* SnGeS3Se in C2/m: DFT-LDA volume per atom 21 Å³ per atom